First-principles data

## Pm$\bar{3}$m VRh$_3$(110) on top of Pnma CaSnO$_3$(010), coincidence cell 2
r²SCAN+rVV10 results
shortest nearest-neighbor distance across the interface: 1.79 Å
interface dipole potential step ΔV: -0.0194 eV